First-principles data

| Crystal | Functional | Mo-N distance in the transition state (breaking bond) [Å] | Magnitude of the transition state's imaginary frequency (rigid slab) [cm-1] | Net Bader charge on the adsorbate in the transition state [e] | Zero-point correction to the forward barrier [eV] |
|---|---|---|---|---|---|
| reaction MoCpN* → Mo(Cp)* + N* on Mo(111) | rev-vdW-DF2 | 2.82 | 216 | -1.07 | -0.03 |
| Mo(NH₃)F₆* dissociation to MoF₆* + NH₃* on β-Mo₂N(001) (Mo/N termination) | rev-vdW-DF2 | 3.40 | 76 | -1.58 | -0.09 |